Y₃Pt₂AuZn₃ (space group P-62m, no. 189) was studied in DFT-PBEsol, where its bulk modulus equals 109 GPa.

Within DFT-PBEsol, CoPt4Zn (space group P4/mmm) is found to have a bulk modulus of 249 GPa.

Ca2CuSb (space group I4/mmm) was studied in optB88-vdW, where its bulk modulus equals 45 GPa.

Within DFT-PBEsol, MgTi₂C (space group R3m, no. 160) is found to have a bulk modulus of 101 GPa.

TiNbGe (space group P4/nmm) was studied in PET-OMat-S (machine-learned potential), where its bulk modulus equals 153 GPa.

Ta₅Nb₅C₂N₃ (space group P3m1, no. 156) was studied in SevenNet-l3i5 (machine-learned potential), where its bulk modulus equals 245 GPa.

CdHgZn8Se6Te4 (space group C2) was studied in Stillinger-Weber (force field), where its bulk modulus equals 66 GPa.

Pd6Pt2In (space group Immm) was studied in SevenNet-0 (machine-learned potential), where its bulk modulus equals 169 GPa.

Within SevenNet-0 (machine-learned potential), Cu₃Nb₂O₈ (space group P-1, no. 2) (remark: not the ground state) is found to have a bulk modulus of 72 GPa.

Within rVV10, Al₄Se₅S (space group Cm, no. 8) is found to have a bulk modulus of 38 GPa.

HfZr₃Pd₂ (space group P4mm, no. 99) was studied in DFT (r2SCAN), where its bulk modulus equals 133 GPa.

Within rigid-ion Morse (force field), BaSrCa₄O₆ (space group C2/m, no. 12) is found to have a bulk modulus of 97 GPa.